According to r2SCAN+rVV10 in VASP, CF2 on GaAs(100)(2×2) terminated by As dimers carrying one H per dimer (coverage 0.78 per nm², intact) (remark: not checked against measurements; at best metastable, as a reacted form is lower in r2SCAN+rVV10; a bond of the surface opens) has an adsorption energy (negative if bound) of -1.41 eV.
According to RPBE//rev-vdW-DF2, CH3CH(CH3)OH adsorbed on Mo(110) precovered with 3.6 PF3 per nm² (1.12 nm² cell) (remark: the same calculation in rev-vdW-DF2 missed its lab check on clean surfaces) has an adsorption energy (negative if bound) of -0.21 eV and a change in adsorption energy from the clean surface (positive if weaker) of -0.08 eV.
According to HSE06-D3//r2SCAN+rVV10, Zr(NEtMe)4 adsorbed on Si0.5Ge0.5(100), with OH on each dimer's Si and H on its Ge, on alternate sides of the row (coverage 0.41 per nm², intact) (remark: not checked against measurements; one random arrangement of the alloy; at best metastable, as a reacted form is lower in r2SCAN+rVV10) has an adsorption energy (negative if bound) of -1.11 eV.
According to ωB97M-V//r2SCAN+rVV10, PH3 adsorption on the bare tetragonal-phase SrTiO3(001) slab, TiO2 termination (coverage 0.83 per nm², intact) (remark: not checked against measurements; the real surface's reconstruction is left out) has an adsorption energy (negative if bound) of -0.68 eV.